Calculated properties

[LDA (VWN)] Ge2V2O5 in P-3m1: density of states within about 0.2 eV of the Fermi level = 0.441 states/eV per atom, spin polarisation near the Fermi level = 58.22 %, largest spin moment on one atom = 0.966 μB